Calculated properties

crystal; space group; theory; remark; formation energy from the elements [eV atom⁻¹]; measured
antiperovskite Ni3GaC; -; DFT-PBEsol; -; -0.13; -
Ca1 Ni4 O8; R-3m; MS0; doubtful: it includes the strain energy of another functional's geometry; -1.49; -
Li3 Pd2 Pt1 Si3 Y3; Cc; DFT-PBEsol; -; -0.78; -
Zr2WNb2C5; R-3m; r²SCAN+SOC; doubtful: it includes the strain energy of another functional's geometry; -0.69; -
Hf1 S8 Sn1 Ti1 Zr1; P2/m; optB88-vdW; doubtful: it includes the strain energy of another functional's geometry; -1.44; -
CsRb2MnO4; I-42m; DFT-PBEsol; -; -1.70; -
Se4 Sn1 Zr1; P2/m; r²SCAN+rVV10; -; -0.95; -
Co1 Rh1 Ta1 Zn1; I-4m2; RPA@r²SCAN; -; -0.38; -
Mn1 P1 Ru1; P-62m; optB88-vdW; "not the ground state; doubtful: it includes the strain energy of another functional's geometry"; -0.39; -
Ti3Co3Cu4; P3m1; DFT-PBEsol; -; 0.12; -
Al1 Au1 Mg2 Te4; I-42m; DFT-PBEsol; -; -0.52; -
Al3 Au1 Y4; Pmm2; DFT (r2SCAN); -; -0.60; -
Al1 K1 O6 Pb1 Sn1; R3; DFT (r2SCAN); -; -1.89; -
VSn3S7Se; P3m1; SevenNet-l3i5 (machine-learned potential); doubtful: it includes the strain energy of another functional's geometry; -0.42; -
Ag1 In1 Sb1; I4mm; hybrid DFT (HSE06); -; 0.10; -
Au2 Ga2 Pb1; P6_3/mmc; DFT-PBEsol; -; -0.17; -
Be1 Ge1 Na2 P2; P3m1; SevenNet-l3i5 (machine-learned potential); -; -0.38; -
O2 W1; Fm-3m; RPA@r²SCAN; -; -1.55; O2 W1 (P21/c): formation enthalpy -589.9 kJ/mol, or -2.038 eV/atom (298 K)
B4 Ni1; R-3m; hybrid DFT (HSE06); -; -0.04; -
Co4 Fe4 Hf1 In4 Zr3; P-43m; DFT (r2SCAN); -; -0.04; -
Ti3Co13; P-6m2; SOGGA; doubtful: it includes the strain energy of another functional's geometry; -0.18; -
Mg2 Se5 Te1; C2/c; MACE-MPA-0 (machine-learned potential); -; -0.52; -
Ag1 Cr6 Se8; R-3; OFR2; doubtful: it includes the strain energy of another functional's geometry; -0.42; -
Nb2MoTe6; C2/m; rev-vdW-DF2; -; -0.36; -
Au1 Pd12 Sn3; P4/mmm; DFT (r2SCAN); -; -0.38; -
C6H8N2O2Se; P2_1/c; r²SCAN+D3(BJ); doubtful: it includes the strain energy of another functional's geometry; -0.16; -
Hg6Se4TeS; C222; DFT-PBEsol; -; -0.18; -
Al1 Cu6 Zr1; P4/mmm; DFT (r2SCAN); -; -0.06; -
In1 La1 Ni4; Cmmm; DFT (r2SCAN); -; -0.30; -
C3 Ta3 W1; R3m; MACE-MPA-0 (machine-learned potential); -; -0.40; -
Co4 Nb2 Ni1 W1; Pmmm; TM; doubtful: it includes the strain energy of another functional's geometry; -0.06; -
Ba2 O6 Sn1 Ti1; Fm-3m; DFT-PBEsol; -; -2.77; -